Simulation summary

gaseous AlMe(tBu), name: (tert-butyl)(methyl)aluminium
functional: ωB97M-V//ωB97X-D3(BJ)
cation energy change on optimisation from the neutral molecule's geometry: -0.78 eV
anion relaxation energy (E_relaxed − E_neutral geometry): -0.27 eV

gaseous Se(vinyl), name: vinylselenium
functional: ωB97M-V//ωB97X-D3(BJ)
remark: a ground state's spin is unsure
E(cation//rearranged cation) − E(cation//neutral): -0.15 eV